Computed values

1. GeTe<sub>3</sub>W in P-1, triclinic: r2SCAN+rVV10 density 7.83 g/cm³, energy above competing phases 31 meV/atom, cohesive energy 4.06 eV/atom, states at Fermi level 0.15 per eV per atom
2. FO<sub>2</sub>P in P2<sub>1</sub>, monoclinic: r2SCAN+rVV10 density 2.77 g/cm³, energy above competing phases 18 meV/atom, cohesive energy 4.89 eV/atom
3. Hf<sub>2</sub>NiO<sub>5</sub> in P2<sub>1</sub>/c, monoclinic: r2SCAN+U formation energy -3.17 eV/atom
4. Rh<sub>3</sub>Si<sub>5</sub>Y<sub>2</sub> in C2/c, monoclinic: r2SCAN density 6.40 g/cm³, energy above competing phases -25 meV/atom, cohesive energy 5.82 eV/atom, states at Fermi level 0.38 per eV per atom
5. MnN<sub>4</sub>NiTi<sub>2</sub> in Pmmn, orthorhombic: r2SCAN density 5.07 g/cm³, energy above competing phases 77 meV/atom, cohesive energy 5.62 eV/atom, states at Fermi level 0.27 per eV per atom
6. Sn2TaO6 in P2/c: r2SCAN+rVV10 volume 12.4 Å³/atom
7. TbInZrS5 in P21/c: r2SCAN volume 22.3 Å³/atom
8. Cu<sub>3</sub>Nd<sub>2</sub>O<sub>6</sub> in C2/m, monoclinic: r2SCAN+U density 6.96 g/cm³, energy above competing phases 46 meV/atom
9. AlTa3N6 in Ibca: r2SCAN density 9.74 g/cm³, energy above competing phases 130 meV/atom, cohesive energy 6.83 eV/atom
10. FeO<sub>3</sub>Rh in P6<sub>3</sub>/mmc, hexagonal: r2SCAN+U bulk modulus 218 GPa
11. O<sub>7</sub>Ru<sub>2</sub>Sr<sub>2</sub> in Ima2, orthorhombic: r2SCAN volume 13.0 Å³/atom
12. As<sub>4</sub>Ca<sub>4</sub>Ti in P-43n, cubic: r2SCAN bulk modulus 52 GPa